Computed values

r2SCAN gives CsNa2As in Pmmn, orthorhombic a heat of formation of -0.52 eV atom⁻¹.

PET-MAD-S 1.6 (machine-learned potential) predicts that In5P2Sb3 in Immm has a heat of formation of -0.03 eV atom⁻¹.

TM gives NaMgAsO4 in I-4, tetragonal a heat of formation of -1.95 eV atom⁻¹.

SOGGA predicts that Sn7Si2C in R3m has a heat of formation of 0.54 eV atom⁻¹.

MACE-MPA-0 (machine-learned potential) predicts that Au4Ag4Pb in I4/mmm, tetragonal has a heat of formation of -0.01 eV atom⁻¹.

r²SCAN+D3(BJ) predicts that Sb4S3 in R-3m has a heat of formation of -0.19 eV atom⁻¹.

PBEsol gives Mg2Cd3Hg3Se2Te6 in P1, triclinic a heat of formation of -0.41 eV atom⁻¹.

r²SCAN+D3(BJ) predicts that MgGa2Te4 in I422 (remark: doubtful: it includes the strain energy of another functional's geometry) has a heat of formation of -0.41 eV atom⁻¹.

PBEsol predicts that MnZnB in Cmmm, orthorhombic has a heat of formation of -0.22 eV atom⁻¹.

HSE06 predicts that K2InGaSb2 in Cm, monoclinic has a heat of formation of -0.41 eV atom⁻¹.

vdW-DF gives MgCd2SnO4 in Imm2 (remark: doubtful: it relaxed to a cell whose proportions differ from the given one's by over 8%) a heat of formation of -1.38 eV atom⁻¹.

SevenNet-l3i5 (machine-learned potential) predicts that MnRuGe in P63/mmc has a heat of formation of -0.18 eV atom⁻¹.